Compound; Space group; System; Theory; Remark; Result
amorphous gallium zinc oxide with an atomic Ga:Zn ratio of 1:1; -; "O atom (neighbours Ga at 1.80 Å (which has 4 O), Zn at 1.93 Å (4 O), Zn at 1.93 Å (4 O); 3.3 Å from the defect) at an O vacancy holding one H (charge -1; as H on metal; the missing O was bonded to 2 Ga and 1 Zn; nearest metals Ga at 1.9 Å, Zn at 2.1 Å, Ga at 2.6 Å, Zn at 3.0 Å and Zn at 3.1 Å)"; DFT (r2SCAN); "such values missed their lab check; a learned potential made the glass; metals trap two of the electrons"; "quadrupole coupling C_Q of ¹⁷O -5.15 MHz; field-gradient asymmetry η 0.67"
niobium nitride Nb2N; #162; manganese diffusion by exchange with a vacancy, replacing niobium, with a niobium-site vacancy as its partner; DFT (r2SCAN); -; "Bader charge of Mn (at the transition state) 0.44 e; magnetic moment of Mn (at the transition state) 2.81 μB; relaxation volume (at the transition state) -5.9 Å³; shortest Mn-N distance (at the transition state) 2.04 Å; shortest Mn-Nb distance (at the transition state) 2.55 Å"
a shorted capacitor of wurtzite ZnO (0001) between Ag(111) electrodes; -; 8 cation planes thick, fcc Ag strained to fit the film, abrupt single-domain model; PBEsol on r2SCAN+rVV10 geometries; "not checked against measurements; sensitive to the k-mesh; a band edge is near the Fermi level in r2SCAN+rVV10, so carriers may spill into the film"; out-of-plane electric field in the film (negative if it opposes the polarization) -1.5 MV/cm
subsurface interstitial N under the Mo(100) surface; -; 1.3 N atoms/nm², most stable site 2.15 to 4.3 Å deep; BEEF-vdW on rescaled rev-vdW-DF2 geometries; the same calculation in rev-vdW-DF2 missed its lab check on pure metals; absorption energy (N taken from gaseous NH3 minus 3/2 H2, negative if exothermic) 1.28 eV
amorphous HfO2 with 6.7 OH per nm²; -; Si atom (bonded to 3 H and N) of intact adsorbed SiH3(NEt2), coverage 0.84 per nm²; r2SCAN ΔSCF on r2SCAN+rVV10 geometries; "not checked against measurements; one small patch, and a learned potential made the glass"; "core-level Si 2p3/2 binding-energy shift (relative to Si bonded to 3 H and N in gaseous SiH3(NEt2)) -0.84 eV; initial-state part of the Si 2p3/2 shift (relative to Si bonded to 3 H and N in gaseous SiH3(NEt2)) 0.53 eV; final-state (screening) part of the Si 2p3/2 shift (relative to Si bonded to 3 H and N in gaseous SiH3(NEt2)) -1.37 eV"
dissociation of one N(CH3)2 ligand from adsorbed Al(N(CH3)2)3, giving Al(N(CH3)2)2* and N(CH3)2*, on Al-terminated RuAl(100) at an O precoverage of 16.1 nm⁻²; -; 1.61 nm² of surface per periodic cell; optB88-vdW//rev-vdW-DF2; "the same calculation in rev-vdW-DF2 missed its lab check on clean surfaces' barriers; the surface itself rearranges; the layer rearranges into a lower form than its reference; counts from the reactant's rearranged layer; the top may be too high, as its layer is in a higher form than the reactant's; may include a further rebuilding of the surface; only an estimate, as no saddle converged"; activation barrier from the adsorbed reactant 1.80 eV
low-density amorphous InGaZnO4 (5.53 g/cm³); -; "O atom (bonded to 2 In and 2 Ga; 2.74 Å from the defect) at an O vacancy with one H 3.2 Å away (charge -1; as H on metal; the missing O was bonded to 3 In and 1 Ga; the metals nearest to the vacant site are Zn at 1.4 Å, In at 1.8 Å, In at 2.3 Å, Ga at 3.0 Å and Ga at 3.5 Å)"; HSE06 on r2SCAN geometries; "such values missed their lab check; a learned potential made the glass; metals trap two of the electrons, and in HSE06 such forms are almost never as stable as charge +1; includes a lasting rearrangement of the glass; the sign means little, as η is near 1"; quadrupole coupling C_Q of ¹⁷O -3.31 MHz
the reaction WO2F2* → WO2F* + F* on Si-terminated tetragonal WSi2(112) precovered with 4.8 O per nm²; -; 1.24 nm² cell; harmonic transition-state theory on rev-vdW-DF2; "this method missed its lab check on clean surfaces' barriers; the surface itself rearranges; the barrier may be too high, as the path starts above the reactants' lowest state; the saddle has no imaginary mode on a rigid slab"; "log10 of the forward rate constant in s⁻¹ (200 °C) 8.3; log10 of the forward rate constant in s⁻¹ (300 °C) 9.1; log10 of the forward rate constant in s⁻¹ (400 °C) 9.6; log10 of the backward rate constant in s⁻¹ (300 °C, per site at unit coverages) 4.6"
zinc telluride ZnTe; -; nitrogen-hydrogen pair (N_Te–H_i), lowest-energy structure taken separately for each charge; hybrid DFT (HSE06); not checked against measurements; "change in formation energy at a hydrostatic volume change of -1.5% (charge 0) -102 meV; change in formation energy at a hydrostatic volume change of +1.5% (charge 0) 94 meV; change in formation energy at -2% biaxial strain in the (001) plane in the most favourable orientation (charge 0) -139 meV; change in formation energy at +2% biaxial strain in the (001) plane in the most favourable orientation (charge 0) 105 meV; change in formation energy at -1% strain under uniaxial stress along [110] in the most favourable orientation (charge 0) -56 meV; change in formation energy at +1% strain under uniaxial stress along [110] in the most favourable orientation (charge 0) 1 meV"
three-step thermal ALD of Ti5Si3 with Ti(C6H6)2, SiHCl3 and H2 pulses, in that order, on Ti5Si3(0001) with mixed Si–Ti termination; -; doses: 10 Pa for 2 s then 100 Pa for 10 s then 100 Pa for 10 s, with 5 s purges; a mean-field microkinetic model on optB88-vdW//rev-vdW-DF2 (worse than guessing on published processes); "this model missed its lab check; growth from the precursor alone may be false; the model has no sink for the precursor's carbon, so any that stays limits growth; some by-products' volatility is assumed; etching; that may be false, as this functional puts deposition too far uphill; the amount may depend on the film's assumed reach"; "net Si growth per cycle (300 °C) -5.6 atoms/nm²; net Ti growth per cycle (300 °C) -9.4 atoms/nm²"
aqueous silicon–hydrogen bond oxidation in the SiH2(GeH3)–H cluster model of SiGe with ClO⁻ as the oxidizing agent; -; microsolvated by 3 additional H2O, c(etchant) = 1 mol/L, oxidation in multiple steps; r2SCAN-D4/SMD//B3LYP-D4; "this method missed its lab check; the change with temperature is unreliable; only the oxidant's O transfer was searched, and its Cl transfer may be much faster"; log10 of the Eyring rate per bond in s⁻¹ (80 °C, 1 mol/L of etchant) 5.2
molybdenum carbide MoC; #187; cadmium diffusion by exchange with a vacancy, replacing molybdenum, with a molybdenum-site vacancy as its partner; DFT (r2SCAN); "not checked against measurements; activation energies built on it missed their lab check"; "migration barrier (within the (001) plane) 3.71 eV; upper bound on the migration barrier (in all three dimensions) 3.82 eV; top of the highest hop in which the guest moves (above the lowest guest-vacancy pair) 2.04 eV"
anatase O2Ti; -; aluminum-nitrogen pair (Al_Ti–N_O), charge +1, C1 but nearly Cs symmetry, local vibrational mode: the only one, mainly a stretch of O-N; HSE06 at r2SCAN's lattice; its lab check passed, but had no case like this; harmonic wavenumber 1234 cm-1
layered hexagonal (held flat) GaN with Zn on 16.7% of the cation sites and Ti on 16.7% of the cation sites; -; clamped to the wurtzite phase's (0001) plane at +2% biaxial strain, one quasi-random Ga32Zn8Ti8N48 cell; HSE06 on r2SCAN+rVV10 geometries; not checked against measurements; energy relative to the wurtzite film 325.2 meV per formula unit
the gas-phase protolysis Ta(CH3O)2Br3 + CH3OH → Ta(CH3O)3Br2 + HBr; -; -; r2SCAN-D4//ωB97X-D3(BJ); "the same calculation in ωB97M-V missed its lab check on activation energies; the saddle lies below the separated products"; activation enthalpy at 298 K (from separated reactants, singlet path) -15.4 kJ/mol
romarchite (OSn); -; indium-nitrogen pair (In_Sn–N_O), charge -1, Cs symmetry, local vibrational mode: the 2nd highest of 2, mainly a stretch of Sn-N; HSE06 at r2SCAN's lattice; "its lab check passed, but had no case like this; may lie within the host's longitudinal optical band"; harmonic wavenumber 573 cm-1
alpha-quartz GeO2; P3121; S on O's site, net spin 0 μB at charge +2 and 1 μB at charge +1, in a metastable form at charge +2; HISS; "the same atoms are lower as another defect; a lower electronic state was found; such values missed their lab check"; "vertical emission energy if radiative (electron capture at charge +2) 1.77 eV; vertical photoionization energy (hole release from charge +2) 5.14 eV"
hydroxyl-terminated β-Ga2O3(010), 5.8 terminal OH and 5.8 bridging OH per nm²; -; reaction OH* + EtOH → OEt* + H2O (surface group's replacement), cell cross-section 1.37 nm² parallel to the surface; transition-state theory on RPBE//r2SCAN+rVV10; "not checked against measurements; the barrier may be largely the molecule's release from another site"; "log10 of the rate of crossing the barrier in s⁻¹ (from the gas at 1 Torr, per free site, 100 °C) -6.8; log10 of the rate of crossing the barrier in s⁻¹ (from the gas at 1 Torr, per free site, 200 °C) -5.2; log10 of the rate of crossing the barrier in s⁻¹ (from the gas at 1 Torr, per free site, 300 °C) -4.2; log10 of the rate of crossing the barrier in s⁻¹ (from the gas at 1 Torr, per free site, 400 °C) -3.4"
H diffusion along the coincidence interface of Mo(110) with β-Si3N4(0001); -; near-coincidence 15:2 cell, rotated through 19.5°, Si3N4 layer under 3.6% and 1.5% in-plane strain; DFT (r2SCAN); "this method missed its lab check; an idealized interface"; "activation energy including any defect formation (along [-111]) 1.17 eV; activation energy including any defect formation (along [1-12]) 0.87 eV; activation energy in the easiest direction minus the bulk's 0.70 eV; activation energy in the easiest direction minus the bulk's, plus the segregation energy -0.39 eV"
Hf substituting for In near the a-HfO2/a-In2O3 interface; -; at a depth of 3.0 Å in amorphous In2O3 from interface 1, 6-fold coordinated by O; hybrid DFT (HSE06); one site in one model; "net spin moment (charge state +2) 1 μB; length of the Hf atom's shortest bond, to O (charge state +2) 1.998 Å; intrinsic atomic orbital (IAO) charge of the Hf atom (charge state +2) 1.60 e; largest Hirshfeld spin of one atom, on O (charge state +2) 0.80 μB"
amorphous gallium zinc oxide with an atomic Ga:Zn ratio of 1:2; -; O atom (neighbours Ga at 1.84 Å (which has 5 O), Ga at 1.93 Å (6 O), Zn at 2.05 Å (4 O), Zn at 2.11 Å (4 O)), melt-quench model no. 5, without defects, 1 eV smearing, energy calibration from the experimental ZnO peak position; r2SCAN with a full core hole; "such values missed their lab check; a learned potential made the glass"; "onset of the O K-edge absorption (where the cross-section reaches 0.25 Mb) 532.47 eV; centroid of the O K-edge absorption (over 528 to 548 eV) 539.37 eV; peak energy of the O K-edge absorption (1st of 4 peaks) 534.7 eV; peak energy of the O K-edge absorption (2nd of 4 peaks) 539.5 eV; peak energy of the O K-edge absorption (3rd of 4 peaks) 542.1 eV; peak energy of the O K-edge absorption (4th of 4 peaks) 546.0 eV"
AlClF2* on Al-terminated D0₂₃ (tI16) ZrAl3(110); -; -; optB88-vdW//rev-vdW-DF2; the same calculation in rev-vdW-DF2 missed its lab check; "adsorption energy (negative if bound) -2.34 eV; formation energy (against Al(s), HCl(g), HF(g) and H2(g)) -6.15 eV"
short-circuited TiN(111)/Hf0.5Zr0.5O2(001)/TiN(111) capacitor with a polar Pca2_1 film and Ti-terminated electrodes; -; 8 cation planes thick, ordered alloy, rock-salt TiN strained to fit the film, abrupt single-domain model, polarization counted from cubic fluorite, with 1 O added for each outermost cation at its top interface, polarized away from the top interface; spin-polarized r2SCAN+rVV10 on geometries relaxed without spin; "the same calculation in HSE06 missed its lab check; the film became distorted at an interface"; electron barrier (interface that the polarization points toward) 0.35 eV
clean α-Al2O3(1-102); -; "surface Al atom (bonded to 5 O, and to Cl of the adsorbate; 0.1 Å below the adsorbate-free surface's top heavy atom) beside reacted HCl (split into Cl (on Al) and H (on O)), θ = 0.82 nm⁻²"; r2SCAN ΔSCF on r2SCAN+rVV10 geometries; "its lab check passed, but had no case like this; its calibration, in a metal, may not carry over; other products may be lower"; core-level Al 2p3/2 binding energy (from the vacuum level of the adsorbate-free surface, calibrated to one measured line) 79.25 eV